DFT results

oxygen vacancy (V_O) in amorphous indium gallium zinc oxide with In:Ga:Zn = 5:1:3 (168-atom sample no. 1) was studied in r2SCAN + transition-state theory (remark: a learned potential made the glass; not checked against measurements; a lower path may be missing), where its effective activation energy of defect diffusion, charge state +2, 100 to 400 °C equals 1.24 eV and its base-10 logarithm of the diffusivity prefactor D0 in cm²/s in the +2 charge state, 100–400 °C equals -2.9.
H_i in a-In-Ga-Zn-O (In:Ga:Zn = 5:1:6) (162-atom sample no. 2) was studied in DD-PBE0 + transition-state theory with r2SCAN prefactors (remark: a learned potential made the glass; the activation energy is too high, to judge by measurements), where its effective activation energy of defect diffusion, charge state +1, 100 to 400 °C equals 0.87 eV and its base-10 logarithm of the diffusivity prefactor D0 in cm²/s in the +1 charge state, 100–400 °C equals -2.4.
oxygen vacancy in amorphous In–Ga–O (In:Ga = 1:1) (180-atom sample no. 3) was studied in HSE06 + transition-state theory with r2SCAN prefactors (remark: a learned potential made the glass; not checked against measurements; the highest saddle's energy is only estimated; corrected for the glass's own relaxation), where its effective activation energy of defect diffusion, charge state +2, 100 to 400 °C equals 1.68 eV and its base-10 logarithm of the diffusivity prefactor D0 in cm²/s in the +2 charge state, 100–400 °C equals -1.8.
Within HSE06 + transition-state theory with r2SCAN prefactors, interstitial H in amorphous InGaZnO4 (cooled at 3 K/ps) (168-atom sample no. 8) (remark: a learned potential made the glass; the activation energy is too high, to judge by measurements) is found to have an effective activation energy of defect diffusion, charge state +1, 100 to 400 °C of 1.29 eV and a base-10 logarithm of the diffusivity prefactor D0 in cm²/s in the +1 charge state, 100–400 °C of -1.6.